RPBE//rev-vdW-DF2 predicts that the reaction (EtCp)* → cyclo[C(CH2CH3)CCHCHCH]* + H* on Ru(10-15) (remark: not checked against measurements) has a reaction energy (each species adsorbed separately) of 0.28 eV.

optB88-vdW//rev-vdW-DF2 gives decomposition of chemisorbed SiI into iodine and silicon adatoms on Mo(110) pre-covered with 16.9 silicon atoms per nm² (simulation cell of 1.12 nm² in the surface plane) (remark: not checked against measurements; the surface itself rearranges) a reaction energy (each species adsorbed separately) of 0.13 eV.